Calculated properties

DFT (r2SCAN) gives B-type Sc2O3 in C2/m an average Sc Bader charge of 2.08 e and an average O Bader charge of -1.39 e.
r²SCAN+U gives NH4VBP2O8(OH) in P2_1/c, no. 14 an average N Bader charge of -1.17 e, an average H Bader charge of 0.53 e, an average V Bader charge of 2.06 e, an average B Bader charge of 2.45 e, an average P Bader charge of 3.89 e and an average O Bader charge of -1.53 e.
r²SCAN+rVV10 gives CuC3N3H4Cl in P-1 an average Cu Bader charge of 0.71 e, an average C Bader charge of 0.82 e, an average N Bader charge of -1.00 e, an average H Bader charge of 0.14 e and an average Cl Bader charge of -0.72 e.
r²SCAN+rVV10 gives UBi2 in P4/nmm an average U Bader charge of 1.42 e and an average Bi Bader charge of -0.71 e.
DFT (r2SCAN) gives Zr4AsP2 in Cmcm, no. 63 an average Zr Bader charge of 1.43 e, an average As Bader charge of -1.78 e and an average P Bader charge of -1.97 e.
r²SCAN+rVV10 predicts that SnI2O6F2 in P21 has an average Sn Bader charge of 2.73 e, an average I Bader charge of 2.81 e, an average O Bader charge of -1.14 e and an average F Bader charge of -0.76 e.
r²SCAN+rVV10 gives C2H12N6O8S2Zn in I-42d an average Zn Bader charge of 1.41 e, an average C Bader charge of 1.87 e, an average O Bader charge of -1.41 e, an average N Bader charge of -1.31 e, an average H Bader charge of 0.49 e and an average S Bader charge of 4.06 e.
DFT (r2SCAN) predicts that MgAg3Au4 in I4/mmm, no. 139 has an average Mg Bader charge of 1.64 e, an average Ag Bader charge of 0.10 e and an average Au Bader charge of -0.48 e.
DFT (r2SCAN) predicts that SrAu11Ga in C2/m, no. 12 has an average Sr Bader charge of 1.52 e, an average Au Bader charge of -0.21 e and an average Ga Bader charge of 0.77 e.
DFT (r2SCAN) predicts that La2Pd3Ga4Al in P-4m2, no. 115 has an average La Bader charge of 1.58 e, an average Pd Bader charge of -1.06 e, an average Ga Bader charge of -0.25 e and an average Al Bader charge of 1.04 e.
r²SCAN+rVV10 gives CdIn2Se4 in P-42m an average Cd Bader charge of 0.77 e, an average In Bader charge of 1.13 e and an average Se Bader charge of -0.76 e.
r²SCAN+rVV10 gives HgGeS in P3m1, no. 156 an average Hg Bader charge of 0.01 e, an average Ge Bader charge of 0.78 e and an average S Bader charge of -0.79 e.
r²SCAN+U predicts that LiCaMoF6 in P4_2nm, no. 102 has an average Li Bader charge of 0.93 e, an average Ca Bader charge of 1.69 e, an average Mo Bader charge of 2.17 e and an average F Bader charge of -0.80 e.
DFT (r2SCAN) predicts that Ti2WCu in Fm-3m, no. 225 has an average Ti Bader charge of 1.21 e, an average W Bader charge of -1.53 e and an average Cu Bader charge of -0.89 e.
DFT (r2SCAN) predicts that Cu11Ga3 in Amm2, no. 38 has an average Cu Bader charge of -0.07 e and an average Ga Bader charge of 0.24 e.
DFT (r2SCAN) predicts that Sr2AgZn2 in C2/m, no. 12 has an average Sr Bader charge of 1.31 e, an average Ag Bader charge of -1.01 e and an average Zn Bader charge of -0.80 e.
DFT (r2SCAN) predicts that Pd6AlSn2 in P-62m, no. 189 has an average Pd Bader charge of -0.56 e, an average Al Bader charge of 1.94 e and an average Sn Bader charge of 0.70 e.
DFT (r2SCAN) predicts that Rb3(CO3)F in R-3c, no. 167 has an average Rb Bader charge of 0.88 e, an average C Bader charge of 2.28 e, an average O Bader charge of -1.35 e and an average F Bader charge of -0.88 e.
r²SCAN+rVV10 gives Ag2AlSnSe4 in I-4, no. 82 an average Ag Bader charge of 0.33 e, an average Al Bader charge of 2.21 e, an average Sn Bader charge of 1.06 e and an average Se Bader charge of -0.98 e.
DFT (r2SCAN) predicts that ZnBeS2 in I-42d, no. 122 has an average Zn Bader charge of 0.96 e, an average Be Bader charge of 1.68 e and an average S Bader charge of -1.32 e.
DFT (r2SCAN) predicts that LaScP in P4/nmm, no. 129 has an average La Bader charge of 1.08 e, an average Sc Bader charge of 1.17 e and an average P Bader charge of -2.24 e.
DFT (r2SCAN) gives HfMn12 in C2 an average Hf Bader charge of 1.42 e and an average Mn Bader charge of -0.12 e.
r²SCAN+rVV10 predicts that K2LaUTe4 in P2/m, no. 10 has an average K Bader charge of 0.80 e, an average La Bader charge of 1.75 e, an average U Bader charge of 1.73 e and an average Te Bader charge of -1.27 e.
DFT (r2SCAN) gives Mg2PdIn2 in I4_1/amd, no. 141 an average Mg Bader charge of 1.47 e, an average Pd Bader charge of -1.61 e and an average In Bader charge of -0.66 e.